Simulation summary

1. interfacial Mn replacing Cu in the CSL-matched θ-CuAl2/TiN (001)/(001) interface with Al-terminated θ-CuAl2, one solute atom per 0.72 nm², matched at 1:4 surface cells, rotated by 0°, TiN strained by 0.3% and 0.3%: PBEsol (remark: the same calculation in r2SCAN missed its lab check; an idealized interface, with no sites tried inside the TiN) change in ideal work of separation per segregant atom, Rice-Wang thermodynamic model, segregant on the CuAl2 fracture surface (negative if embrittling) 0.73 eV
2. solid Ti(C15H27N2)(C7H7) (C15H27N2 has SMILES CC(C)(C)c1nc(C(C)(C)C)c(C(C)(C)C)[n-]1, C7H7 has SMILES C1=CC=C[CH-]C=C1), molecular crystal, space group P21/c, 4 formula units per primitive cell, hypothetical packing copied from the Zr analogue: rev-vdW-DF2 density 1.234 g/cm³, lattice constant along the unique axis 25.082 Å
3. sinoite (Si2N2O), Bi on the Si site, net spin 0 μB at charge +1 and 1 μB at charge 0: HSE06 (remark: such values missed their lab check) E_rel (q = +1, from the q = 0 geometry) 1.15 eV, Huang–Rhys S of the final charge state +1 after a vertical transition at the geometry of charge state 0 43, effective phonon energy ħΩ in charge state +1, along the +1/0 configuration coordinate 22 meV, E_rel (q = 0, from the q = +1 geometry) 1.19 eV, Huang–Rhys S of the final charge state 0 after a vertical transition at the geometry of charge state +1 41, effective phonon energy ħΩ in charge state 0, along the +1/0 configuration coordinate 24 meV
4. TiN(111)/Hf0.5Zr0.5O2/TiN(111) heterostructure with an orthorhombic Hf0.5Zr0.5O2 layer, O atom (bonded to 2 Hf at 2.06 to 2.10 Å, 1 La at 2.42 Å and 1 Zr at 2.50 Å; bonded to the added La; 4.2 Å into the orthorhombic Hf0.5Zr0.5O2 from the electrode's outer plane that the polarization points towards) at La on Zr's site (2.5 Å into the orthorhombic Hf0.5Zr0.5O2 from the electrode's outer plane that the polarization points towards) in a stack: r²SCAN (remark: one small model of the interface; the stack's own moments are left out) ground-state QTAIM charge of O -1.37 e
5. GaN(0001), with three F for every four top Ga atoms, after replacing 2.9 N per nm² by 3 F each, 1.05 nm² cell: r²SCAN+rVV10 (remark: a rebuilt layer, which a real surface needn't reach; the polar slab has an unscreened field) no. of broken back bonds (whole cell) 1
6. InGaZnO4 with an amorphous structure, O atom (bonded to 2 Ga and 1 Zn; 3.41 Å from the defect) at an O vacancy with one H 3.5 Å away (charge -1; as H on metal; the missing O was bonded to 3 In and 1 Zn; the metals nearest to the vacant site are Zn at 1.5 Å, Zn at 1.7 Å, Zn at 1.8 Å, Zn at 2.4 Å and Zn at 3.2 Å): HSE06 on r²SCAN geometries (remark: such values missed their lab check; a learned potential made the glass; metals trap two of the electrons, and in HSE06 such forms are almost never as stable as charge +1; includes a lasting rearrangement of the glass) C_Q (e²qQ/h) of ¹⁷O 3.75 MHz
7. the reaction Pt(CH3)2(cod)(g) + 10 H2O(g) → Pt(s) + 10 CO(g) + 19 H2(g), cod: 1,5-cyclooctadiene: rev-vdW-DF2 (remark: this method missed its lab check, putting depositions too far uphill) electronic energy change of the reaction, ΔE 17.60 eV, reaction free energy at 200 °C with each gas at 1 bar 2.28 eV, reaction free energy at 300 °C with each gas at 1 bar -0.08 eV, reaction free energy at 400 °C with each gas at 1 bar -2.48 eV
8. amorphous In-Ga-Zn oxide (In:Ga:Zn = 2:3:1), In atom (with a share of the trapped electrons; neighbours O at 2.17, 2.18, 2.19 and 2.20 Å; nearest metal Ga at 2.63 Å; 1.56 Å from the defect) at an O vacancy (charge 0; the missing O was bonded to 1 In, 2 Ga and 1 Zn; nearest metals In at 1.6 Å, Ga at 1.7 Å, Ga at 2.3 Å, Zn at 2.8 Å and Ga at 3.4 Å): LAK on r²SCAN geometries (remark: such values missed their lab check, which had only other elements; a learned potential made the glass; the sign means little, as η is near 1) ¹¹⁵In nuclear quadrupole coupling constant (C_Q) -213 MHz, EFG tensor asymmetry 0.94
9. aluminum nitride (AlN), C on the N site, charge +5, C relaxed off the site, like an interstitial beside a vacancy: r²SCAN C···Al contact distance for the 3rd to 4th closest of the Al atoms adjacent to C or to its site before relaxation 3.12 Å, stretching constant k(C–Al) for the 3rd–4th nearest Al among atoms neighboring C or its starting site -0.4 eV/Å², C–Al distance (5th nearest Al among the neighbors of C and of its original site) 4.32 Å, C–Al stretching force constant for the 5th nearest Al among the neighbors of C and of its initial site 0.0 eV/Å²
10. α-cristobalite SiO2(101) with 4.9 single silanols per nm², O atom (in C7H9MgO3; bonded to C and O; one of 2 alike) of the adsorbed product of the step O-Mg(EtCp)* + O3 → O-Mg(EtCpO3)* (earlier: Mg(EtCp)2 binds at O-H and loses EtCp as EtCpH), coverage 0.61 per nm²: r²SCAN ΔSCF on r²SCAN+rVV10 geometries (remark: its lab check passed, but had no case like this; the product may have lower forms) initial-state contribution to the O 1s core-level shift relative to the substrate peak 0.52 eV
11. hydroxylated monoclinic HfO2(-111) surface carrying 2.3 terminal and 2.3 bridging OH per nm², modified by F substitution of OH at 3.1 per nm², recoil ejection of HfF from the surface, kick along the outward normal to the group HfF as a whole with ligands that it shared with its neighbours, which has 6 Hf-O and 1 F-Hf bonds to the surface and whose Hf lies 2.01 Å below the highest atom, 1.31 nm² cell at 0 K: r²SCAN molecular dynamics (remark: not checked against measurements; may be off, as the trajectory didn't conserve energy well; it passes close to another atom; a weaker kick sends it skimming sideways, and might free it in the end; the threshold for a recoil of one of its atoms alone could be quite different) threshold recoil energy for ejection of Hf as HfFO(OH) 19.6 eV
12. amorphous Ga-Zn oxide (Ga:Zn = 5:1), Ga atom (bonded to 5 O; 2.68 Å from the defect) at interstitial H (charge -1; as a hydroxyl; nearest metals Ga at 2.5 Å, Zn at 2.6 Å, Ga at 2.7 Å, Zn at 2.8 Å and Ga at 3.0 Å): HSE06 on r²SCAN geometries (remark: such values missed their lab check; a learned potential made the glass; metals trap two of the electrons) ⁷¹Ga C_Q -19.4 MHz
13. reaction CH3* → CH2* + H* on Al-terminated Al3Ti(110) precovered with 8.6 CH3 per nm², 1.4 nm² cell: RPBE//rev-vdW-DF2 (remark: the surface itself rearranges; the layer rearranges into a lower form than its reference; an adsorbed state may be short-lived; the layer has a lower arrangement that the search missed; the layer is metastable; only an estimate, as no saddle converged) reverse reaction barrier with respect to separately adsorbed products 1.00 eV
14. transition state for diffusion of C into the Si-terminated C49-TiSi2(021) surface, axes a < c < b, 1.2 C atoms/nm², between its most stable site on the surface and that up to 2.37 Å deep: rev-vdW-DF2 (remark: the real surface would probably be partly covered by its own adatoms) largest shift in a host atom's position 0.19 Å, lattice distortion energy of the host 0.18 eV
15. Al2SiO5 film on the GaN(0001) substrate, N atom (bonded to 1 Si at 1.71 Å and 3 Ga at 2.00 to 2.13 Å; bonded to the added Si; 1.5 Å into the GaN from the interface at the Ga face (0001) of GaN) at a Ga dangling bond (backed by three N) with Si in place of the Ga (charge +2; 1.4 Å into the GaN from the interface at the Ga face (0001) of GaN) in a stack: PBEsol ΔSCF on HSE06 geometries (remark: atoms' shifts narrowly missed their lab check; one small model of the interface) ΔE_B(N 1s) relative to the same atom in the defect-free system 1.74 eV, N 1s core-level shift in the initial-state approximation, with respect to the same atom in the absence of the defect 1.74 eV, ΔE_B^final(N 1s), screening term only, vs. the same atom without the defect 0.00 eV
16. Si vacancy with added 3 H near the interface of HfO2/SiO2 on Si(001), 3.0 Å into the Si from interface 1, the upper (001) face of Si against SiO2: HISS (remark: one site in one model; a nearby site is lower; a lower state of another sort isn't counted; not checked against measurements) E(products) − E(reactants) for passivation by atom exchange with molecular H2, with ε_F at silicon midgap -3.12 eV
17. titanium aluminum carbide (Ti2AlC) (P63/mmc), vacancy-mediated Pd diffusion, on Al's site, paired with a vacancy of Al: r²SCAN (remark: not checked against measurements) E_b(solute–vacancy), with E_b > 0 for attraction 0.17 eV
18. niobium boride (NbB2) (P6/mmm), interstitial Ni (Ni_i) diffusion: PBEsol on r²SCAN geometries (remark: not checked against measurements) in-plane migration barrier, (001) plane 2.31 eV, migration barrier in all three dimensions 2.47 eV, dissolution energy of Ni at the rate-limiting saddle point (reference: bulk nickel) 6.99 eV, E_int − E_min, with E_int for the true interstitial and E_min for the lowest-energy form, on a host site 2.12 eV, interstitial migration energy E_m along a path that never takes a substitutional site 0.19 eV
19. Cr at the Rh(111)/β-Si3N4(0001) coincidence interface, substituting on the most open Rh site, one solute atom per 1.56 nm², matched at 25:3 surface cells, rotated by 30°, Si3N4 strained by 2% and 2%: r²SCAN (remark: not checked against measurements; an idealized interface, with no sites tried inside the Si3N4) segregation energy relative to a substitutional site in bulk Rh (negative = favorable segregation) -0.07 eV
20. amorphous In-Ga-Zn-O (In:Ga:Zn = 1:4:1), O atom (bonded to 3 In; 3.31 Å from the defect) at an O vacancy holding one H (charge -1; as H on metal; the missing O was bonded to 3 Ga; nearest metals Ga at 1.5 Å, Ga at 2.1 Å, Ga at 2.4 Å, Ga at 3.7 Å and Ga at 3.8 Å): LAK on r²SCAN geometries (remark: such values missed their lab check; a learned potential made the glass; metals trap two of the electrons, and in HSE06 such forms are almost never as stable as charge +1) C_Q (e²qQ/h) of ¹⁷O 4.54 MHz
21. AlSb:Ge (F-43m, N_Ge = 5.4×10²⁰ cm⁻³, 3.12% of Al sites), periodic array of neutral dopants, at the undoped r2SCAN+rVV10 lattice, no spin-orbit coupling: HSE06 on r²SCAN geometries (remark: not checked against measurements) computed VBM-referenced mean energy of the in-gap impurity band (IB) for majority spin 1.15 eV, computed lower edge of the majority-spin in-gap impurity band relative to the VBM 0.77 eV, computed majority-spin in-gap impurity band maximum above the valence band edge 1.22 eV, occupancy of the majority-spin in-gap impurity band 100 %, Ge contribution to the majority-spin impurity band in the band gap 21 %, percentage of the dopant-induced majority-spin band in the gap residing on the atoms next to germanium 49 %
22. RuF5 adsorbed on the CH3-precovered Al-terminated RuAl(100) surface (5.6 CH3/nm²), 1.07 nm² cell: optB88-vdW//rev-vdW-DF2 (remark: the same calculation in rev-vdW-DF2 missed its lab check on clean surfaces; the layer rearranges into a higher form than its reference, and a lower one may exist; it may split as it lands) change in E_ads with respect to the pristine surface (positive = less strongly bound) 1.56 eV
23. Σ9 (552)/(-1-12)[1-10] asymmetric tilt grain boundary in bcc Ta: PBEsol+SOC + Landauer transport (remark: the same calculation in r2SCAN missed its lab check; may depend on the cell's size) RA 1.11 fΩ m², average electron reflection coefficient, incident from the (552) grain 65.9 %, average electron reflection coefficient, incident from the (-1-12) grain 66.3 %, Landauer conductance per unit area 0.5960 ×10¹⁵ S/m²
24. inverse spinel SnZn2O4 (P4122), Ir on the Zn site, on the 4a site with 6 O neighbours at a mean 2.13 Å, in the growth that favours it most, with chemical potentials relative to the elements of 0 eV for Ir and -1.86 eV for Zn: r²SCAN with HSE06 band edges + a hydrogenic model with r²SCAN's band mass (remark: not checked against measurements) ΔE_f(q = 0) with the Fermi energy at the VBM 1.56 eV
25. reaction Ir(MeCp)(chd)* → Ir(chd)* + (MeCp)* on Ir(100), chd: 1,3-cyclohexadiene: harmonic transition-state theory on r²SCAN+rVV10//rev-vdW-DF2 (remark: the same calculation in rev-vdW-DF2 missed its lab check on barriers) log10 of the reverse rate constant in s⁻¹ at 300 °C, per site at unit coverages -4.4, reactive sticking coefficient at 300 °C (log10) 0.0
26. bare tetragonal SrTiO3(001), TiO2-ended, ordered monolayer of the phosphonic acid C4H11O3P (R-PO(OH)2 → RPO3H* + H*, R = butyl, H* on a surface anion), 4.95 molecules per nm², 3 per cell: rev-vdW-DF2 (remark: a proton has passed between the heads, so the equation gives their average form) number of gauche defects in the tails 0 per cell, average number of bonds between adsorbate and surface, N_b 1.33 per molecule, average O–Ti bond length (molecule–surface) 1.98 Å
27. molybdenum carbide (Mo2C) (Pbcn), interstitial F (F_i) diffusion, at the highest saddle for diffusion along [001], F next to 5 Mo and 2 C: r²SCAN (remark: rough, from a coarse k-mesh) relaxation volume 9.7 Å3
28. intermediate in the gas-phase formation of Rh(CH3)2F4 and Al(CH3)2F from Rh(CH3)F5 and Al(CH3)3 via ligand exchange, quartet, whose only reacting bonds are the old Al-C and the new Al-F, off the path: ωB97X-D3(BJ) (remark: a species has a lower, rearranged form; a species is a high-lying quartet, not what would really form) entropy relative to the separated reactants at 298 K and 1 bar -147.1 J/(mol K)
29. monoclinic ZrO2, Pt on the Zr site, net spin 0 μB at charge -2 and 1 μB at charge -3: HISS + one-dimensional multiphonon theory with HSE06 coupling (remark: one charge is never the lowest (negative U); other routes probably dominate; such values missed their lab check badly, and real capture can be far faster) σ_n(T = 300 K) for direct multiphonon capture of an electron at a defect of charge -2 6.9e-24 cm²
30. thermal ALD of IrSi on Si-terminated IrSi(011) (axes b < a < c) from IrH(PF3)4, then SiH3Cl, doses: 10 Pa for 2 s then 100 Pa for 10 s, with 5 s purges: a mean-field microkinetic model on r²SCAN+rVV10//rev-vdW-DF2 (worse than guessing on published processes) (remark: this model missed its lab check; growth from the precursor alone may be false; saturation is unsure, as dense layers rebuild the surface; no growth of IrSi, with solid SiP favoured; that may be false, as this functional puts deposition too far uphill; not yet steady) net GPC (Ir, 400 °C) 0.013 atoms/nm², net GPC (Si, 400 °C) 0.021 atoms/nm²
31. Ti(NMe2)4 adsorbed on bare β-Si3N4(0001), coverage 0.67 per nm², reacted: split into TiC6H18N3 (on N and Si) and C2H6N (on Si), 1 Ti-N bond opened: RPBE-D3//r²SCAN+rVV10 (remark: not checked against measurements; the surface is metastable, as it has a lower form; other products may be lower) reactive adsorption energy from the gas (negative if exothermic) -6.00 eV
32. clean NiAl(110) surface, ordered monolayer of the phosphonic acid C6H7O3P (R-PO(OH)2 → RPO3* + H2, R = phenyl): r²SCAN+rVV10 on rev-vdW-DF2 geometries (remark: not checked against measurements; a small difference, which magnifies errors; at one density or more, the molecules pull a cation off the surface, and may etch it) incremental reaction energy per added molecule (3.46 → 4.33 nm⁻², negative if exothermic) -0.1 eV